r²SCAN+rVV10 gives ilmenite-structured DyAlO₃ (stress-free, space group R-3) (remark: not checked against measurements; the ilmenite-type cell's phonons weren't tested) an avg. bond distance for Dy of 2.245 angstrom, an effective coordination number (ECoN) of Dy of 5.5, an avg. bond distance for Al of 1.938 angstrom and an effective coordination number (ECoN) of Al of 5.9.